Calculated properties

At the PBEsol on rescaled r2SCAN geometries level, an unsupported nanowire of diameter 1.32 nm with its axis along [100], made of ZrSi2 (zirconium disilicide) in Cmcm, No. 63 (30 atoms/cell, cell formula Zr10Si20) (remark: not checked against measurements; partly reconstructed from the ideal cut) shows an excess energy over the bulk crystal (0 K) of 0.592 eV/atom and an excess energy per nominal surface area (0 K) of 1.90 J/m².
According to RPBE on rescaled r2SCAN geometries, a free-standing 1.76 nm thick (110) film of Os2Al3 in I4/mmm (8 atomic layers) (remark: not checked against measurements) has an excess energy over the bulk crystal (0 K) of 0.198 eV/atom and an excess energy per nominal surface area (0 K) of 1.99 J/m².
According to RPBE on rescaled PBEsol geometries, an unsupported nanowire of diameter 1.47 nm with its axis along [111], made of CoAl (cobalt monoaluminide) in Pm-3m, No. 221 (74 atoms/cell, cell formula Al37Co37) (remark: not checked against measurements) has an excess energy over the bulk crystal (0 K) of 0.434 eV/atom and an excess energy per nominal surface area (0 K) of 2.20 J/m².
At the PBEsol on rescaled r2SCAN geometries level, a free-standing 1.17 nm diameter [100] nanowire of AuAl2 in Fm-3m (36 atoms per repeat, as Al24Au12) (remark: not checked against measurements; partly reconstructed from the ideal cut) shows an excess energy over the bulk crystal (0 K) of 0.570 eV/atom and an excess energy per nominal surface area (0 K) of 1.49 J/m².
At the r²SCAN level, a self-supporting film (orientation (001), thickness 0.39 nm) of W2N (ditungsten nitride) in I4_1/amd, No. 141 (slab of 6 atomic layers cleaved to leave W 0.14 Å above the underlying N plane on each face) (remark: not checked against measurements) shows an excess energy over the bulk crystal (0 K) of 0.736 eV/atom and an excess energy per nominal surface area (0 K) of 1.92 J/m².